Calculated properties

compound, symmetry, theory, shear modulus [GPa], Young's modulus [GPa]
PSbSr₃, #14, r2SCAN+rVV10, 20, 49
Cu2ZnSnSe4, I-42m, r2SCAN+rVV10, 26, 70
Br₅C₂Pr₄, #12, r2SCAN+rVV10, 15, 40
BTaW, #63, r²SCAN, 193, 480
Zr2Te, C2/m, r²SCAN, 39, 98
Hf4AlP, I422, r2SCAN+rVV10, 97, 236
NbTaTe₄, #1, r2SCAN+rVV10, 26, 65
ScSe₃Y, #62, r²SCAN, 32, 84
BiHgO3, R-3c, r²SCAN, 48, 129
Al₂Ga₄O₉, #165, r2SCAN+rVV10, 122, 313
Ga₂Zr₃, #127, r²SCAN, 72, 179
As₂Bi₄Cd₃, #2, r2SCAN+rVV10, 11, 30
AlCo₂Si₂, #164, GGA-PBEsol, 107, 270
GeSiTi, #63, r2SCAN+rVV10, 97, 233
Al₂GeRu₃, #65, r²SCAN, 120, 307
SrPd2Zn3, Cmcm, r²SCAN, 26, 70
SrGa₂O₄ (strontium gallate), #14, r²SCAN, 38, 98
Ba₂GaNSn, #11, r²SCAN, 24, 60
Hf₃Mn₈Nb, #156, r²SCAN, 98, 219
kesterite Ag₂GeS₄Zn, -, r²SCAN, 19, 51
In₃Zr, #139, r²SCAN, 55, 135
B₂DyIr₃, #191, r²SCAN, 136, 348
pyrochlore O₇V₂Y₂, -, r²SCAN, 95, 247
Tb2FeC4, Ibam, r²SCAN, 69, 179